MFM capacitor at V = 0 (film: Pca21 Hf₀.₅Zr₀.₅O₂ (111), both electrodes: Ru (0001)), 6 cation planes thick, ordered alloy, hcp Ru strained to fit the film, abrupt single-domain model, polarization counted from cubic fluorite, with 1/4 O removed for each outermost cation at its top interface | PBEsol on r2SCAN+rVV10 geometries (remark: not checked against measurements) | ferroelectric modulation of the two-interface mean electron barrier (P↑ minus P↓) -0.02 eV | areal energy difference ΔE/A (polarised up minus polarised down) 0.10 J m-2